BaSrZnP2 [Cmc21], (110) surface, 8.2 Å film / DFT-HSE06 / surface energy per unit area 0.77 J/m^2
Al4Si(110) [I4/m], d_slab = 13.2 Å / DFT-PBEsol / surface energy per unit area 1.14 J/m^2
RbNa4I5(110) [C2/m], d_slab = 8.8 Å / PET-OMAD-S (machine-learned potential) / surface energy per unit area 0.21 J/m^2
CuBiO2(010) [C2/m], d_slab = 7.2 Å / MACE-MPA-0 (machine-learned potential) / surface energy per unit area 0.20 J/m^2
CeCoGe3(100) [I4mm], d_slab = 4.3 Å / DFT-HSE06 (remark: doubtful: it includes the strain energy of another functional's geometry) / surface energy per unit area 1.22 J/m^2
Sr5Sn2 [C2/c], (001) surface, 12.6 Å film / DFT-r2SCAN / surface energy per unit area 0.65 J/m^2
Mg2La3In4(010) [C2/m], d_slab = 5.0 Å / PET-OMAD-S (machine-learned potential) / surface energy per unit area 0.72 J/m^2
SrCa2Au3(101) [P4/mmm], d_slab = 13.8 Å / WC / surface energy per unit area 1.15 J/m^2
Rb2TeBr4I2(101) [I4/m], d_slab = 19.1 Å / DFT-PBEsol / surface energy per unit area 0.05 J/m^2
Sr5SSe4(100) [I4/mmm], d_slab = 4.4 Å / DFT-HSE06 / surface energy per unit area 0.64 J/m^2
B5P2AsSb2(010) [Imm2], d_slab = 3.4 Å / DFT-HSE06 (remark: doubtful: it includes the strain energy of another functional's geometry) / surface energy per unit area 0.85 J/m^2
Fr5Br4I(100) [Immm], d_slab = 5.2 Å / DFT-r2SCAN / surface energy per unit area 0.15 J/m^2